Simulation summary

When bis(cyclopentadienyl)cobalt adsorbed on a full inhibitor layer of acetic acid (bound by AcOH + OH* → C2H3O2* + H2O; 3.4 per nm²) on amorphous SiO2 with 4.1×10¹⁴ OH/cm² (simulation cell cross-section 1.45 nm²) is calculated with r2SCAN+rVV10 (remark: one patch of a glass that a learned potential made; the slab has a lower form), the nearest-neighbour distance from the molecule's H to inhibitor O is 2.39 Å, the elevation of the precursor's Co above the highest non-hydrogen atom of the undisturbed layer is 0.6 Å and the sum of the Bader net atomic charges over the adsorbed molecule is 0.03 e.